Computed values

We ran a mean-field microkinetic model on rev-vdW-DF2 (worse than guessing on published processes) on CoAl on Al/Co-terminated CoAl(110) (thermal ALD, dosing order: Co(Me-amd)2, AlCl₃, H₂) (doses: 10 Pa for 2 s then 100 Pa for 10 s then 100 Pa for 10 s, with 5 s purges, Me-amd: N,N'-dimethylacetamidinate) (remark: this model missed its lab check; the model has no sink for the precursor's carbon, so any that stays limits growth; self-limited growth, off the film's composition, with solid C favoured; not yet steady) and found that its net Al growth per cycle (200 °C) is 0.00 atoms/nm² and its net Co growth per cycle (200 °C) is 0.26 atoms/nm².